P-for-Si substitution at the (211) twin boundary in C11b MoSi2, solute swapped for a Si atom 3.4 Å from the plane of the boundary, one per 0.85 nm² of boundary area
functional: r²SCAN
remark: not checked against measurements
E_seg vs. substitutional solute in bulk MoSi2 (E_seg < 0: segregation favored): -0.02 eV

Ti occupying Mo sites at the coincidence-lattice interface of tetragonal MoSi2(110) against N-terminated TiN(111), 0.71 nm² of interface per solute atom, surface cell ratio 4:9, relative rotation 0.1°, residual TiN strain 0.9% / 0.6%
functional: RPBE
remark: not checked against measurements; an idealized interface, with no sites tried inside the TiN; the solute relaxes over 1 Å off that site
solute binding energy at the most stable site relative to a substitutional site in bulk MoSi2, negative if bound: -2.32 eV